Computed values

r2SCAN meta-GGA run on TiNbO₄ (space group Pmma) finished: a-axis length = 3.894 angstrom, b-axis lattice constant = 6.154 angstrom, c-axis lattice parameter = 9.093 angstrom
DFT (PBEsol) run on Cd2AsI (space group R3m) finished: a-axis length = 4.480 angstrom, c-axis lattice parameter = 22.55 angstrom, volumetric mass density = 5.425 g/cm3, nearest-neighbor distance averaged over all atoms = 2.662 angstrom, closest atom–atom distance = 2.534 angstrom
DFT (PBE) run on Ga₂AlAs₃ (space group Cm) finished: a-axis length = 15.06 angstrom, b-axis lattice constant = 4.054 angstrom, c-axis lattice parameter = 9.673 angstrom, volumetric mass density = 4.573 g/cm3, nearest-neighbor distance averaged over all atoms = 2.482 angstrom, angle β between the conventional lattice vectors a and c = 105.8 degrees
DFT (PBEsol) run on SiSn (space group P3m1), Ge(Si) (next to 4 Si), 1 in 12 finished: a-axis length = 4.211 angstrom, c-axis lattice parameter = 10.52 angstrom, ⟨d⟩ from the doped site to its 4 NNs = 2.520 angstrom, per-atom volume change ΔV/V0 = 0.654 %
DFT (PBEsol) run on AuCuSb₂ (space group P3̄m1), Ag(Cu), 1 in 9 finished: a-axis length = 4.299 angstrom, c-axis lattice parameter = 5.287 angstrom, ⟨d⟩ from the doped site to its 8 NNs = 2.811 angstrom, per-atom volume change ΔV/V0 = 1.163 %
DFT (PBE) run on PtPdSn₈ (space group C222) finished: a-axis length = 6.546 angstrom, b-axis lattice constant = 11.65 angstrom, c-axis lattice parameter = 6.532 angstrom, volumetric mass density = 8.343 g/cm3, nearest-neighbor distance averaged over all atoms = 2.832 angstrom, closest atom–atom distance = 2.830 angstrom
DFT (PBEsol) run on zinc-blende CdS (space group F-43m), In substituting for Cd, 1 in 16 finished: a-axis length = 5.854 angstrom, ⟨d⟩ from the doped site to its 4 NNs = 2.516 angstrom, per-atom volume change ΔV/V0 = 1.111 %
DFT (PBEsol) run on B1 aluminum nitride, Ga(Al), 1 in 16 finished: a-axis length = 4.057 angstrom, ⟨d⟩ from the doped site to its 6 NNs = 2.062 angstrom, per-atom volume change ΔV/V0 = 0.918 %